DFT results

At the PBEsol level, Ag₃LiSe₄Zr (No. 215) shows an elastic modulus C44 of 11.55 GPa, a Poisson's ratio (Hill) of 0.315, a longitudinal acoustic velocity (polycrystalline average) of 3.198 km/s, a polycrystalline shear wave velocity of 1.661 km/s and a Debye characteristic temperature from elastic data of 188.8 K.
At the HSE06 level, AsGa₂InN₂ (No. 44) (+0.75% biaxial strain in the (001) plane) shows a density of states within about 0.2 eV of the Fermi energy of 0.071 states/eV per atom, a strain-induced change in total energy of 0.769 meV atom⁻¹ and a mean in-plane stress (negative in compression) of 1.045 GPa.